Task: estimate the r2SCAN with semicore states result for an O atom (bonded to 4 In at 2.16 to 2.30 Å) in amorphous In-Ga-O with In:Ga = 3:1 (defect-free, quenched sample 3) (remark: such values missed their lab check; a learned potential made the glass).
Answer: C_Q(¹⁷O) 1.51 MHz

Q: What does r2SCAN give for an In atom (bonded to 5 O; 3.46 Å from the defect) at interstitial H (charge -1; as H on metal; nearest metals Zn at 1.6 Å, Ga at 2.2 Å, Zn at 2.7 Å, Ga at 2.9 Å and In at 3.0 Å) in amorphous 1:3:2 indium-gallium-zinc oxide (remark: not checked against measurements; a learned potential made the glass; usually not the lowest form at this charge; without the cell's charged background, about 0.2 eV higher per unit of positive charge; with the core hole its sign may differ)?
A: The In 1s binding energy shift in the initial-state approximation, relative to the In mean in the pristine film is -0.31 eV and the change in the atom's initial-state In 1s binding energy on introducing the defect is 0.10 eV.

Task: estimate the r2SCAN result for Ge on Sc's site at the superlattice intrinsic stacking fault on (111) in Al3Sc (scandium trialuminide) in Pm-3m (with a shift of 1/3[-1-12]) (remark: not checked against measurements).
Answer: ΔE_seg (site adjacent to the fault plane, nearest position, negative = segregation favored) -0.422 eV and change in fault energy per 1% of sites, estimated for a dilute random solid solution -7.8 mJ/m²

Q: What does ωB97M-V//r2SCAN+rVV10 give for the reaction [C2H3O2]* + Ru(EtCp)(dmpd) → dmpd* + [C2H3O2]Ru(EtCp) (Ru(EtCp)(dmpd) = (2,4-dimethylpentadienyl)(ethylcyclopentadienyl)ruthenium) at a full inhibitor layer of acetic acid (bound by AcOH + NH2* → C2H3O2* + NH3; 4.3 per nm²) on NH2/NH-terminated amorphous Si3N4 (4.3 NH2/nm², 4.3 NH/nm²) (1.16 nm² cell) (remark: not checked against measurements; from a constrained structure, not a true saddle; its edge-sharing tetrahedra may be unusually reactive; one patch of a glass that a learned potential made; the slab has a lower form)?
A: The TS energy relative to separated reactants is 4.42 eV and the activation barrier from the adsorbed state is 5.52 eV.